We ran TM on a neutral copper vacancy (VCu) in copper niobium oxide Cu6NbO8 (space group Fm-3m, #225) (30 atoms/cell) and found that its DOS near E_F (about ±0.4 eV) is 0.406 states/eV per atom.
When substitutional silver on the silicon site (AgSi) (next to 3 Co and 6 Ti) in titanium cobalt silicide TiCoSi (space group P-62m, #189) (sublattice concentration 1/9) is calculated with r²SCAN+SOC (remark: doubtful: the average over energy may be far from the value at the Fermi level itself, and can even change the other way), the DOS near E_F (about ±0.4 eV) is 0.675 states/eV per atom.